Simulation summary

Within transition-state theory on rev-vdW-DF2//r2SCAN+rVV10, the reaction Si3H8(g) → Si2H5* + SiH3* (dissociative adsorption) at two bonded surface atoms (bare Si and bare Si) on otherwise H-terminated Si(110) (1.25 nm² supercell) (remark: r2SCAN+rVV10 missed its lab check on barriers; a lower path may exist) is found to have a log10 r (r in s⁻¹ per free site), from the gas phase at 1 Torr and 400 °C of 1.1, a log10 r (r in s⁻¹ per free site), from the gas phase at 1 Torr and 600 °C of 1.0, a log10 r (r in s⁻¹ per free site), from the gas phase at 1 Torr and 800 °C of 0.9, a log10 r (r in s⁻¹ per free site), from the gas phase at 1 Torr and 1000 °C of 0.9, a log10(k/s⁻¹) from the adsorbed state at 400 °C of 9.3 and a log10(k/s⁻¹) from the adsorbed state at 600 °C of 10.0.
The etch step (*O)2SiF2 + SF4(g) → (*O)SiF3 + *OSF3 (SF4 breaking the Si-O back bond) on hydroxylated α-quartz SiO2(0001) (9.7 geminal silanols/nm²) (cell area 1.44 nm²) was studied in transition-state theory on r2SCAN+rVV10 (remark: this method missed its lab check on barriers), where its log₁₀ of the barrier-crossing rate (s⁻¹ per free site) from the gas phase at 25 °C and 1 Torr equals -29.0, its log₁₀ of the barrier-crossing rate (s⁻¹ per free site) from the gas phase at 250 °C and 1 Torr equals -16.7, its log₁₀ of the barrier-crossing rate (s⁻¹ per free site) from the gas phase at 600 °C and 1 Torr equals -9.9, its log10(k/s⁻¹) for barrier crossing from the adsorbed state at 25 °C equals -26.5, its log10(k/s⁻¹) for barrier crossing from the adsorbed state at 250 °C equals -10.5 and its log10(k/s⁻¹) for barrier crossing from the adsorbed state at 600 °C equals -1.9.